| Formula | Space group | Method | Spin polarisation near the Fermi level [%] | Largest spin moment on one atom [μB] |
|---|---|---|---|---|
| MnCuTe2 | P4/mmm | DFT (PBE) | -7.80 | 3.843 |